First-principles data

Task: estimate the PBEsol on HSE06 geometries result for an interstitial H atom next to an interstitial H atom in rutile TiO2 (charge +1, spin 1/2, about C1 symmetry, nucleus: O with 3 Ti at 1.87 to 2.03 Å, 2.03 Å from the atom with the most spin) (remark: this charge is never the stable one).
Answer: isotropic hyperfine interaction with the oxygen-17 nucleus 3.84 MHz, ¹⁷O anisotropic HFCC A_aniso (A∥ = A_iso + 2A_aniso) -1.83 MHz and Voronoi atomic spin population ρ 0.011 electrons

Task: estimate the r2SCAN on HSE06 geometries result for Au on Zn's site in wurtzite ZnO [P63mc] (charge 0, spin 1/2, about Cs symmetry, nucleus: O with 4 Zn at 1.98 to 2.00 Å, 3.02 Å from the atom with the most spin) (remark: in a test radical the isotropic part was over 25% off the all-electron value).
Answer: isotropic hyperfine interaction with the oxygen-17 nucleus -24.8 MHz and ¹⁷O anisotropic HFCC A_aniso (A∥ = A_iso + 2A_aniso) -5.61 MHz

Q: What does DD-PBE0 on HSE06 geometries give for Rh substituting for Ga in indium gallium zinc oxide InGaZnO4 [P2/m] (Ga and Zn ordered in rows, charge +1, spin 1/2, about Cs symmetry, nucleus: O with 1 Rh at 1.86 Å and 2 Zn at 2.06 Å, 1.86 Å from the atom with the most spin)?
A: The isotropic hyperfine interaction with the oxygen-17 nucleus is -10.7 MHz, the ¹⁷O anisotropic HFCC A_aniso (A∥ = A_iso + 2A_aniso) is -21.5 MHz, the electric quadrupole interaction constant eQV_zz/h of O-17 is -9.26 MHz and the Voronoi atomic spin population ρ is 0.106 electrons.

Q: What does DD-PBE0 on HSE06 geometries give for an oxygen divacancy in α-Al2O3 [R-3c] (charge -1, spin 1/2, about Ci symmetry, nucleus: O with 4 Al at 1.85 to 2.01 Å, 3.2 Å from the atom with the most spin, mean of 2 alike)?
A: The isotropic hyperfine interaction with the oxygen-17 nucleus is -30.4 MHz, the ¹⁷O anisotropic HFCC A_aniso (A∥ = A_iso + 2A_aniso) is -3.36 MHz, the electric quadrupole interaction constant eQV_zz/h of O-17 is 2.49 MHz and the Voronoi atomic spin population ρ is 0.029 electrons.

Q: What does PBEsol on HSE06 geometries give for Sn substituting for Si next to B substituting for Si in low quartz (SiO2) (charge 0, spin 1/2, about C1 symmetry, nucleus: O with 1 B at 1.49 Å and 1 Si at 1.65 Å, 2.1 Å from the atom with the most spin)?
A: The isotropic hyperfine interaction with the oxygen-17 nucleus is -21.3 MHz, the ¹⁷O anisotropic HFCC A_aniso (A∥ = A_iso + 2A_aniso) is -64.2 MHz, the electric quadrupole interaction constant eQV_zz/h of O-17 is 7.63 MHz and the Voronoi atomic spin population ρ is 0.400 electrons.

Task: estimate the PBEsol on HSE06 geometries result for an interstitial N atom in monoclinic ZrO2 (charge -2, spin 1/2, about C1 symmetry, nucleus: O with 4 Zr at 2.09 to 2.87 Å, 2.42 Å from the atom with the most spin) (remark: this charge is never the stable one).
Answer: isotropic hyperfine interaction with the oxygen-17 nucleus -0.55 MHz, ¹⁷O anisotropic HFCC A_aniso (A∥ = A_iso + 2A_aniso) -3.44 MHz, electric quadrupole interaction constant eQV_zz/h of O-17 1.52 MHz and Voronoi atomic spin population ρ 0.023 electrons

Task: estimate the PBEsol on HSE06 geometries result for Al substituting for Hf in monoclinic HfO2 [P2_1/c] (charge 0, spin 1/2, about C1 symmetry, nucleus: O with 1 Al at 2.10 Å and 2 Hf at 2.29 Å, with the most spin) (remark: a lower, rearranged state exists).
Answer: isotropic hyperfine interaction with the oxygen-17 nucleus -23.9 MHz, ¹⁷O anisotropic HFCC A_aniso (A∥ = A_iso + 2A_aniso) -87.3 MHz, electric quadrupole interaction constant eQV_zz/h of O-17 -8.70 MHz and Voronoi atomic spin population ρ 0.603 electrons

Task: estimate the r2SCAN on HSE06 geometries result for an oxygen–indium divacancy in c-In2O3 (charge 0, spin 1/2, on the In site with 6 O at a mean 2.19 Å, about C1 symmetry, nucleus: O with 3 In at 2.17 to 2.28 Å, with the most spin) (remark: this charge is never the stable one; in a test radical the isotropic part was over 25% off the all-electron value).
Answer: isotropic hyperfine interaction with the oxygen-17 nucleus -97.2 MHz and ¹⁷O anisotropic HFCC A_aniso (A∥ = A_iso + 2A_aniso) -119 MHz

Q: What does PBEsol on HSE06 geometries give for interstitial C in beta-Ga2O3 [C2/m] (charge +3, spin 1/2, about Cs symmetry, nucleus: O with 1 C at 1.37 Å and 2 Ga at 1.97 to 2.15 Å, 1.37 Å from the atom with the most spin, mean of 2 alike) (remark: this charge is never the stable one)?
A: The isotropic hyperfine interaction with the oxygen-17 nucleus is -31.7 MHz, the ¹⁷O anisotropic HFCC A_aniso (A∥ = A_iso + 2A_aniso) is -15.4 MHz and the Voronoi atomic spin population ρ is 0.090 electrons.

Q: What does PBEsol on HSE06 geometries give for a vacancy of Mg next to a vacancy of O in MgO [Fm-3m] (charge -1, spin 1/2, about C4v symmetry, nucleus: O with 6 Mg at 2.09 to 2.13 Å, 3.66 Å from the atom with the most spin, mean of 4 alike)?
A: The isotropic hyperfine interaction with the oxygen-17 nucleus is -17.6 MHz, the ¹⁷O anisotropic HFCC A_aniso (A∥ = A_iso + 2A_aniso) is -2.58 MHz, the electric quadrupole interaction constant eQV_zz/h of O-17 is -0.58 MHz and the Voronoi atomic spin population ρ is 0.019 electrons.

Task: estimate the HSE06 result for the O self-interstitial in ordered Hf0.5Zr0.5O2 [Pc] (polar orthorhombic phase, Hf and Zr in alternate (001) planes, charge -1, spin 1/2, about C1 symmetry, nucleus: O with 1 O at 2.00 Å, 2 Hf at 2.07 to 2.44 Å and 2 Zr at 2.11 to 2.87 Å, part of the defect and with the most spin) (remark: this charge is never the stable one).
Answer: isotropic hyperfine interaction with the oxygen-17 nucleus -63.6 MHz, ¹⁷O anisotropic HFCC A_aniso (A∥ = A_iso + 2A_aniso) -89.9 MHz, electric quadrupole interaction constant eQV_zz/h of O-17 -8.24 MHz, η_EFG 0.21, Voronoi atomic spin population ρ 0.548 electrons and s-projected spin magnetization within the atom's PAW sphere 0.011 electrons